rev-vdW-DF2 predicts that the band of the rock of CH3 bonded to Al (the highest in wavenumber of 3 such; one mode per cell) at the reacting site after the step Si-H* + AlMe3 → Si-AlMe2* + CH4 on Si(100)-(2×1), with one H on each dimer atom (1.2 nm² cell) (remark: not checked against measurements; the product may have lower forms) has an integrated IR absorption intensity per cell, polarised along the surface normal of 76 km/mol. rev-vdW-DF2 gives the band of the bend of CH bonded to two C and Hf (the 4th highest in wavenumber of 5 such; 2 modes per cell) at the reacting site before the step O-H* + O-Hf(C5H5)(NMe2)2* → (O)2Hf(C5H5)(NMe2)* + HNMe2 (earlier: HfCp(NMe2)3 binds at O-H and loses NMe2 as HNMe2) on amorphous SiO2 surface model (OH coverage = 4.1 nm⁻²) (slab model with a cell area of 1.5 nm²) (remark: not checked against measurements; one small patch, and a learned potential made the glass) an integrated IR absorption intensity per cell, polarised along the surface normal of 0.1 km/mol. DFT-PBEsol gives the band of the antisymmetric C-H stretch of CH3 bonded to Si (6 modes per cell) at the reacting site after the step O-H* + SiMe3(NMe2) → O-SiMe3* + HNMe2 on hydroxylated monoclinic HfO2(001), with 7.6 bridging OH per nm² (1.1 nm² cell) (remark: not checked against measurements; the product may have lower forms) an integrated IR absorption intensity per cell, polarised along the surface normal of 11 km/mol. rev-vdW-DF2 predicts that the band of the rock of NH2 bonded to Si (mixed with the bend of NH bonded to two Si; 7 modes per cell) at the reacting site before the step N-MoF5* + N2H4 → N-MoF4(NHNH2)* + HF (earlier: MoF6 binds at N-H and loses F as HF; one surface proton had also moved) on β-Si3N4(0001) with NH2 and NH coverages of 6.0 and 6.0 nm⁻² (slab model with a cell area of 1.5 nm²) (remark: not checked against measurements; less sure, as it couples to atoms that were held) has an integrated IR absorption intensity per cell, polarised along the surface normal of 6.9 km/mol. rev-vdW-DF2 predicts that the band of the Si-H stretch of SiH bonded to two Cl and Ge (one mode per cell) at the reacting site after the step SiH2Cl2(g) → SiHCl2* + H* (at two bonded surface atoms (bare Ge and bare Ge)) on otherwise hydrogen-terminated Ge(110) surface (slab model with a cell area of 1.4 nm²) (remark: not checked against measurements; the product may have lower forms) has an integrated IR absorption intensity per cell, polarised along the surface normal of 0.2 km/mol.